First-principles data

compound	symmetry	theory	result
Heusler Ga2RhLi	-	DFT (PBEsol)	ω_log 10.8 meV; defect-free London length λ_L 35 nm; ξ_clean 195 nm; relative spread of the superconducting gap Δ_k across the Fermi surface 48 %; λ⟨ω²⟩ 170 meV²; thermodynamic critical magnetic field at 0 K 37 mT
GaTa7	Pm-3, No. 200	DFT (PBEsol)	formation energy from the elements -0.08 eV atom⁻¹
Hg3Ge3Si5O17	P1, No. 1	r2SCAN with independent particles and HSE06's gap, at long wavelengths	Δn(ω→0) in the IPA 0.318; zero-frequency IPA refractive index n(0) 1.70
BiTl3F6	R3, No. 146	r2SCAN+rVV10	lowest exciton binding energy including phonon screening 0.4094 eV; lowest-exciton radius r_exc including lattice polarization 2.9 Å; fraction of the lowest exciton's binding energy lost to lattice screening 45 %; energy below which phonons contribute 90% of the ionic screening 49 meV
Ca4HF8	R-3m	r2SCAN meta-GGA	theoretical density 3.18 g/cc; decomposition energy (negative if stable) 29 meV atom⁻¹; E_coh per atom 5.25 eV atom⁻¹
MoCeBO6	P2_1/c, No. 14	r2SCAN+U	formation energy from the elements -2.78 eV atom⁻¹
Zr2CHF	P3m1	r2SCAN+rVV10	formation energy from the elements -1.63 eV atom⁻¹
Bi2PtPd	P-3m1, No. 164	r2SCAN meta-GGA	ρ_el-ph (T = 300 K, lowest-resistivity direction) 11.79 μΩ cm; maximum-to-minimum directional resistivity ratio 1.54; electrical resistivity due to phonon scattering at 77 K, calculated with Ziman's formula and the r2SCAN functional 2.94 μΩ cm; temperature coefficient of the phonon-limited resistivity at 300 K in r2SCAN 0.34 % per K; electron transport lifetime τ_tr at 300 K (Drude model, r2SCAN) 7.8 fs; Drude plasma frequency calculated with r2SCAN 6.84 eV
In2Se2S	R3m	optB86b-vdW	formation energy from the elements -0.51 eV atom⁻¹
MoTi2H2	I4/mmm, No. 139	linear response in PBEsol	EPC constant λ 0.64
Cd2LiBrCl4	R3m, No. 160	HSE06+D3	total magnetic moment per atom 0.00 μB per atom
AlZn	P6_3/mmc, No. 194	r2SCAN meta-GGA	ρ(300 K) for 8 nm × 8 nm wire from r2SCAN 11.1 μΩ cm